DFT results

Sr2Cr3As2O2 (space group I4/mmm), no spin; vdW-DF-cx; computed bandgap energy: 0.00 eV
rhombohedral LaOF; HSE06+D3(BJ); computed bandgap energy: 5.85 eV